We ran DFT-PBEsol on hcp Ru asymmetric 86° GB (8 -9 1 5)/(4 -3 -1 -15) with interstitial C (site ranked 26 of 84 from the most stable by a learned potential, 0.97 solute atoms per nm²) (remark: not checked against measurements) and found that its segregation energy E_seg, referenced to the lowest-energy site in bulk Ru (negative means segregation is favorable) is -0.93 eV.